Simulation summary

We ran mBEEF on In2GaAl2As5 (space group I-4m2) and found that its volume is 25.1 Å³/atom.
We ran DFT (PBEsol) on La2PdPtAl2N2 (space group P2_1/m) and found that its volume is 17.1 Å³/atom.
When InAlTe2 (space group R-3m) is calculated with optB88-vdW, the volume is 30.2 Å³/atom.
We ran DFT (PBEsol) on BaPd2Sb2 (space group I4/mmm) (ε_[100] = +1.2%, uniaxial) and found that its volume is 24.3 Å³/atom.